Computed values

Compound; System; Theory; Remark; Quadrupole coupling C_Q of ⁷¹Ga [MHz]
a-InGaZnO₄ cooled at a rate of 270 × 10¹² K/s; "Ga atom (bonded to 5 O; 3.65 Å from the defect) at an O vacancy (charge +2; the missing O was bonded to 1 In, 2 Ga and 1 Zn; nearest metals Ga at 2.1 Å, In at 2.2 Å, Ga at 2.3 Å, Zn at 2.4 Å and Ga at 3.6 Å)"; LAK on r2SCAN geometries; "such values missed their lab check; a learned potential made the glass"; -13.1